Calculated properties

PBE0@PBE predicts that hexagonal ordered Ge₁.₅Si₁.₅N₄ (P-6, No. 174) (biaxially strained by +3% in the (0001) plane, cell otherwise fixed) has a calculated minimum vertical band gap of 4.655 eV.
DFT (r2SCAN) gives zinc-blende indium(III) phosphide (F-43m, No. 216) a calculated minimum vertical band gap of 1.041 eV. In experiments on InP (F-43m), the band gap is 1.35 eV (cubic (-43m)).
DFT (PBEsol) predicts that monoclinic Ge₂Sc₂SeTe₄ (Cm, No. 8) has a calculated minimum vertical band gap of 0.896 eV.
SCAN gives cubic NaSr₂O₆I (Fm-3m, No. 225) a calculated minimum vertical band gap of 3.181 eV.
rev-vdW-DF2 gives orthorhombic ordered Sn₀.₅Ge₀.₅Se (Pmn2₁, No. 31) ((010) plane strained biaxially by +1.2%) a calculated minimum vertical band gap of 0.847 eV.
HSE06@PBE predicts that CuPt-ordered GaP₀.₅As₀.₅ (R3m, No. 160) has a calculated minimum vertical band gap of 1.509 eV. As measured, GaP0.5As0.5 (alloy, F-43m) has a smallest direct gap of 2.04 eV (polycrystal, 1e+17 carriers per cm³, 300 K, electroreflectance).
HSE06@PBE predicts that monoclinic Rb₆GaAlO₆ (Cm, No. 8) has a calculated minimum vertical band gap of 3.984 eV.
HSE06@PBE predicts that monoclinic ordered Si₀.₅Ge₂.₅N₄ (Pm, No. 6) (ε = +1.5% along [001], all other strain components zero) has a calculated minimum vertical band gap of 3.811 eV.
HSE06@PBE gives Pb2BiTaO6 (Amm2) (-1.5% biaxial strain in the (001) plane) a calculated minimum vertical band gap of 2.562 eV.
PBE+D3(BJ) gives AuScCl4 (C2/m) (at 3 GPa) a calculated minimum vertical band gap of 0.948 eV.
DFT (r2SCAN) gives tetragonal ordered Cd₀.₂Zn₀.₈O (I-4m2, No. 119) a calculated minimum vertical band gap of 0.705 eV.
r2SCANh gives monoclinic Sb₄GaVO₁₀ (Cm, No. 8) a calculated minimum vertical band gap of 3.101 eV.
revPBE predicts that orthorhombic Mg₃PAs (Cmme, No. 67) has a calculated minimum vertical band gap of 0.711 eV.
HSE06@PBE predicts that orthorhombic SiTeO₄ (Cmmm, No. 65) has a calculated minimum vertical band gap of 1.884 eV.
HSE06@PBE predicts that HfZr2O6 (I4/mmm) has a calculated minimum vertical band gap of 5.488 eV.
HSE03 predicts that tetragonal Sr₃HfZrO₇ (I4mm, No. 107) has a calculated minimum vertical band gap of 4.867 eV.